Computed values

At the r²SCAN level, monoclinic Sr2Rh2Cu3 (C2/m) shows a permittivity at 633 nm (ε1) of -4.1 and a permittivity at 633 nm (ε2) of 14.
According to r²SCAN, orthorhombic ScGaAl6 (Cmmm) has a permittivity at 633 nm (ε1) of -22 and a permittivity at 633 nm (ε2) of 43.
According to r²SCAN, orthorhombic AgAu2Zn3 (Cmmm) has a permittivity at 633 nm (ε1) of -14 and a permittivity at 633 nm (ε2) of 9.5.
At the r²SCAN level, tetragonal molybdenum disilicide shows a permittivity at 633 nm (ε1) of 23 and a permittivity at 633 nm (ε2) of 6.9.
At the r²SCAN level, RbHg2 (Imma) shows a permittivity at 633 nm (ε1) of 2.8 and a permittivity at 633 nm (ε2) of 3.5.
According to r²SCAN, hexagonal BaMg3Zn (P63/mmc) has a permittivity at 633 nm (ε1) of -7.1 and a permittivity at 633 nm (ε2) of 18.
According to r²SCAN, tetragonal YMnRuC2 (I-4m2) has a permittivity at 633 nm (ε1) of 2.8 and a permittivity at 633 nm (ε2) of 19.
According to r²SCAN, orthorhombic Ta3W (Cmcm) has a permittivity at 633 nm (ε1) of -0.54 and a permittivity at 633 nm (ε2) of 13.
At the r²SCAN level, Ir9In5B4 (P-62m) shows a permittivity at 633 nm (ε1) of 4.3 and a permittivity at 633 nm (ε2) of 19.
At the r²SCAN level, triclinic LaAu6Al3 (P1) shows a permittivity at 633 nm (ε1) of -8.3 and a permittivity at 633 nm (ε2) of 21.
At the r2SCAN+rVV10 level, CuAu-ordered copper indium diselenide shows a permittivity at 633 nm (ε1) of 7.9 and a permittivity at 633 nm (ε2) of 6.0.
At the r²SCAN level, tetragonal Ta4ZnSi (P4/mcc) shows a permittivity at 633 nm (ε1) of 4.5 and a permittivity at 633 nm (ε2) of 24.